Pr2MgNiO6 in P31c
functional: r2SCAN, harmonic
root-mean-square displacement of Ni along one axis at 298 K by r2SCAN: 0.056 Å